First-principles data

* Ba8Bi5Se [I-4], neutral Bi vacancy (site 1 of 2), 28-atom cell, from the pure elements: optB88-vdW (remark: doubtful: it includes the strain energy of another functional's geometry) E<sub>form</sub> 1.65 eV
* GeSiC [#1], neutral H at an interstitial site, 48 atoms per supercell, pure elements as reference: vdW-DF3-opt2 (remark: doubtful: it includes the strain energy of another functional's geometry) E<sub>form</sub> 0.24 eV